Simulation summary

Cd6InSb4I3(11-23) surface in No. 146 by r²SCAN+rVV10 (remark: may be polar) → surface formation energy 0.5 J m-2
Mn5Sn7(211) surface in No. 107 by r2SCAN → surface formation energy 0.7 J m-2
Ta2W3Ge2Si8 in I4/mmm, (001) surface by r²SCAN+rVV10 → surface formation energy 1.7 J m-2
RbAu in Fm-3m, (210) surface by r2SCAN → surface formation energy 0.2 J m-2
cubic YOF in F-43m, (110) surface by r2SCAN → surface formation energy 1.0 J m-2
PdVB5P6O26(001) surface in No. 3 by r2SCAN (remark: may be polar) → surface formation energy 0.8 J m-2
Ti3Se4(30-31) surface in No. 176 by r²SCAN+D4 → surface formation energy 0.7 J m-2
LN-type ZnTiO3(11-20) surface by r2SCAN → surface formation energy 1.4 J m-2